the addition channel of the gas-phase RuOF4 + HBr reaction leading to Ru(OH)BrF4 was studied in ωB97X-D3(BJ) (remark: spin-contaminated), where its partial charge on the product's ruthenium atom (Hirshfeld scheme) equals 0.87 e.